First-principles data

crystal & symmetry & theory & remark & ΔH_f [eV atom⁻¹] \\
\hline
Ti₂Ni₂Ga intermetallic & Cmmm, no. 65 & HSE06 & doubtful: it includes the strain energy of another functional's geometry & -0.4 \\